{"formula": "AgGaSnSe₄ (silver gallium tin selenide)", "sg": "I4̄, No. 82", "xc": "r2SCAN", "formation energy from the elements [eV atom⁻¹]": -0.5}
{"formula": "NbRuZn intermetallic", "sg": "P6₃/mmc, No. 194", "xc": "PBEsol", "mass per unit volume [g/cm^3]": 9.755, "average nearest-neighbour interatomic distance [angstrom]": 2.572, "lattice parameter along the a axis [angstrom]": 4.358, "unit cell dimension c [angstrom]": 5.367, "mean distance between the zinc site and the 11 closest atoms [angstrom]": 2.730}